{"compound": "m-hafnium dioxide", "system": "nitrogen replacing oxygen complexed with copper at an interstitial site, charge -1, spin 1/2, on the O site with 4 Hf at a mean 2.20 Å, about C1 symmetry, nucleus: Hf with 7 O at 2.09 to 2.24 Å and 1 Cu at 2.72 Å, 2.72 Å from the atom with the most spin", "method": "HSE", "remark": "this charge is never the stable one", "spin density integrated over the atom's Voronoi cell [electrons]": 0.107, "spin-up minus spin-down s occupation in the atom's PAW sphere [electrons]": 0.001, "l = 1 component of the spin population in the atom's PAW sphere [electrons]": 0.002, "integrated d spin density inside the atomic PAW sphere [electrons]": 0.092}
{"compound": "4H-silicon carbide", "space_group": "#186", "system": "scandium replacing silicon complexed with a missing carbon atom, 4H polytype, charge -2, spin 1/2, on the hexagonal site of C and the quasi-cubic site of Si, about Cs symmetry, nucleus: Sc with 4 C at 2.18 to 2.95 Å, part of the defect and with the most spin", "method": "HSE", "spin density integrated over the atom's Voronoi cell [electrons]": 0.218, "spin-up minus spin-down s occupation in the atom's PAW sphere [electrons]": 0.003, "l = 1 component of the spin population in the atom's PAW sphere [electrons]": 0.033, "integrated d spin density inside the atomic PAW sphere [electrons]": 0.129}
{"compound": "α-aluminium oxide", "space_group": "#167", "system": "silicon replacing aluminum complexed with zinc replacing aluminum, charge -1, spin 1/2, about C1 symmetry, nucleus: O with 1 Si at 1.74 Å and 3 Al at 1.88 to 2.09 Å, 1.74 Å from the atom with the most spin", "method": "r²SCAN on HSE06 geometries", "remark": "this charge is never the stable one", "spin density integrated over the atom's Voronoi cell [electrons]": 0.051}
{"compound": "rutile stannic oxide", "system": "gold replacing tin, charge 0, spin 1/2, about C2h symmetry, nucleus: Sn with 6 O at 2.02 to 2.07 Å, 3.75 Å from the atom with the most spin, mean of 2 alike", "method": "r²SCAN on HSE06 geometries", "spin density integrated over the atom's Voronoi cell [electrons]": 0.002}
{"compound": "diamond cubic Si", "space_group": "Fd-3m", "system": "As on Si's site next to Se on Si's site, charge 0, spin 1/2, about C3v symmetry, nucleus: Si with 4 Si at 2.35 to 2.36 Å, 3.86 Å from the atom with the most spin, mean of 3 alike", "method": "r²SCAN on HSE06 geometries", "remark": "probably depends on the cell's size", "spin density integrated over the atom's Voronoi cell [electrons]": 0.010}
{"compound": "wurtzite AlN", "space_group": "P63mc", "system": "Sc on Al's site next to a vacancy of N, charge -1, spin 1, about Cs symmetry, nucleus: Sc with 3 N at 2.11 to 2.16 Å, part of the defect and with the most spin", "method": "DD-PBE0 on HSE06 geometries", "spin density integrated over the atom's Voronoi cell [electrons]": 0.657}
{"compound": "ordered Hf0.5Zr0.5O2", "space_group": "#7", "system": "tantalum replacing hafnium, polar orthorhombic phase, Hf and Zr in alternate (001) planes, charge 0, spin 1/2, about C1 symmetry, nucleus: Ta with 7 O at 2.03 to 2.27 Å, part of the defect and with the most spin", "method": "PBEsol on HSE06 geometries", "spin density integrated over the atom's Voronoi cell [electrons]": 0.550}
{"compound": "alpha-quartz SiO2", "space_group": "P3221", "system": "B on Si's site next to interstitial K, charge +1, spin 1/2, about C1 symmetry, nucleus: Si with 4 O at 1.59 to 1.65 Å, 1.65 Å from the atom with the most spin", "method": "DD-PBE0 on HSE06 geometries", "spin density integrated over the atom's Voronoi cell [electrons]": -0.004}
{"compound": "A-lanthanum(III) oxide", "system": "zirconium replacing lanthanum complexed with hydrogen at an interstitial site, charge +1, spin 1/2, about C1 symmetry, nucleus: La with 7 O at 2.33 to 2.94 Å and 1 H at 2.71 Å, 2.71 Å from the atom with the most spin", "method": "r²SCAN on HSE06 geometries", "remark": "this charge is never the stable one", "spin density integrated over the atom's Voronoi cell [electrons]": 0.035}
{"compound": "HfSiO4", "space_group": "I41/amd", "system": "Zn on Hf's site, charge -1, spin 1/2, about Cs symmetry, nucleus: Si with 4 O at 1.57 to 1.67 Å, 1.67 Å from the atom with the most spin", "method": "PBEsol on HSE06 geometries", "remark": "this charge is never the stable one", "spin density integrated over the atom's Voronoi cell [electrons]": -0.010}